Calculated properties

Formula; Space group; Method; Effective mass of electrons [m₀]
Ba3CaH4N4; I4mm; PBEsol+D3; 0.30
PtN2O2; R-3m; MS2; 2.43
Rb3LuBr6; R-3; PBEsol; 0.37
ZnSbO2F; P2_1/m; LDA; 0.70